The 11 O atoms (those within 4 Å of the defect) at an O vacancy (charge +2; the missing O was bonded to 1 In and 3 Zn; nearest metals Zn at 2.1 Å, In at 2.2 Å, Zn at 2.7 Å, Zn at 2.8 Å and Ga at 3.3 Å) in low-density a-InGaZnO4 (ρ = 5.53 g/cm³) was studied in DFT-r2SCAN (remark: not checked against measurements; a learned potential made the glass; without the cell's charged background, about 0.2 eV higher per unit of positive charge), where its mean initial-state chemical shift in O 1s binding energy with respect to the same sites in the defect-free host equals 0.36 eV.